DFT results

Compound & Symmetry & System & Method & Remark & Result \\
\hline
Sr2Rh5Sb4 & Fmmm & substitutional germanium on the antimony site, 1 in 12 & DFT (r2SCAN) & doubtful: a reported test of magnetic order or of stability may not show what is said of it & energy of substitution -0.48 eV \\
A15 Mo3Si & - & substitutional bismuth on the molybdenum site, 1 in 24 & DFT-PBEsol & - & DOS near E_F (about ±0.4 eV) 0.525 states/eV per atom \\
MnNi2Zn & P4/mmm & neutral missing manganese atom, 32-atom cell & DFT-PBEsol & doubtful: it relaxed to a cell whose proportions differ from the given one's by over 8% & DOS near E_F (about ±0.4 eV) 0.472 states/eV per atom; spin polarization around the Fermi energy -2.15 %; net spin magnetic moment per cell 32.87 μ_B; largest atomic spin magnetic moment 3.471 μ_B \\
CsRbO2Cl (010) surface & Cm & 7.3 Å film & DFT (LDA) & doubtful: the cells may differ in a second way, such as a distortion that only some of them made, so their differences needn't come from the stated change & DOS near E_F (about ±0.2 eV) 1.053 states/eV per atom \\
BaZnOS & P3m1 & substitutional chlorine on the oxygen site, 1 in 9 & DFT (r2SCAN) & doubtful: two programs disagree under PBEsol & energy of substitution 2.92 eV \\
BaSiF6 & R-3m & (11-20) surface, 3.6 Å film & HSEsol+SOC & doubtful: it includes the strain energy of another functional's geometry & surface energy 0.31 J/m2 \\
TiHf2NbO8 & Cmmm & (100) surface, 10.1 Å film & optB88-vdW & - & net spin moment 0.08 μB/atom \\
Ruddlesden–Popper NaLaTiO4 & - & substitutional sulfur on the oxygen site (5-fold site), 12.5% S & DFT (r2SCAN) & - & theoretical largest eigenvalue gap in the neighborhood of the Fermi level 1.496 eV; theoretical ε(lowest unoccupied) − ε(highest occupied) 1.496 eV \\
delafossite CuGaO2 & R-3m & Hg substituting for Ga, 25% Hg & LDA+U & doubtful & net spin magnetic moment per cell 0.167 μ_B; largest atomic spin magnetic moment 0.030 μ_B \\
Mg3Cu8In & Cm & Mn substituting for Cu (site 1 of 4), 1 in 24 & HISS & doubtful & net spin magnetic moment per cell 3.579 μ_B \\
NaCuZr2F11 & P-1 & - & r2SCAN0 & doubtful & theoretical largest eigenvalue gap in the neighborhood of the Fermi level 6.701 eV \\
Np2Pd2In & P4/mbm & (100) surface, 3.8 Å film & hybrid DFT (HSE06) & not the ground state & theoretical bandgap energy 0.00 eV \\
MgZn6Ga2 (010) surface & Immm & 3.7 Å film & r2SCAN+D3(BJ) & - & DOS near E_F (about ±0.2 eV) 0.383 states/eV per atom \\
HfCoSi & Pnma & substitutional aluminum on the cobalt site, 12.5% Al & r2SCAN+SOC & - & DOS near E_F (about ±0.4 eV) 0.585 states/eV per atom \\
CaSnGe3O9 & C2 & - & rigid-ion Morse (force field) & - & volume 13.6 Å³ per atom \\
IrN2 & P21/c & Er substituting for Ir, 1 in 12 & SevenNet-0 (machine-learned potential) & - & energy of substitution -4.42 eV \\